{"formula": "LaRb3I6", "sg": "No. 12", "xc": "DFT-r2SCAN", "theoretical bandgap [eV]": 3.67}
{"formula": "Mg3Cd3S5Te", "sg": "No. 156", "xc": "DFT-HSE06", "theoretical bandgap [eV]": 1.07}
{"formula": "Zr3Mg", "sg": "No. 139", "xc": "BEEF-vdW", "remark": "without LO-TO splitting", "highest-frequency Γ mode without LO–TO splitting [cm⁻¹]": 264}
{"formula": "MoW3", "sg": "No. 65", "xc": "DFT-r2SCAN", "ρ [g/cc]": 16.96, "nearest-neighbor distance averaged over all atoms [Å]": 2.735, "a [Å]": 3.160, "b [Å]": 4.489, "unit cell dimension c [Å]": 8.938, "mean distance between the molybdenum site and the 14 closest atoms [Å]": 2.921}
{"formula": "PdCo4", "sg": "No. 71", "xc": "EAM (force field)", "softest optical mode frequency at q = 0 (negative if unstable) [cm⁻¹]": 92.66}
{"formula": "BaIr", "sg": "P63/mmc", "xc": "DFT (LDA)", "average DOS within approximately ±0.2 eV of the Fermi level [states/eV per atom]": 0.444, "Fermi velocity averaged over the Fermi surface [10⁵ m/s]": 6.808}
{"formula": "LiSr2AgO4", "sg": "P4/mmm", "xc": "r²SCAN+D4", "remark": "doubtful", "static dielectric constant ε0": 13.2}
{"formula": "SnSi4Ge2C", "sg": "No. 8", "case": "biaxial ε∥ = -3%, (001) plane", "xc": "PET-OMat-S (machine-learned potential)", "remark": "without LO-TO splitting", "highest-frequency Γ mode without LO–TO splitting [cm⁻¹]": 721}